{"formula": "RuSnSr₂O₆", "sg": "P4/mmm", "xc": "PBEsol", "computed band-gap energy [eV]": 0.00}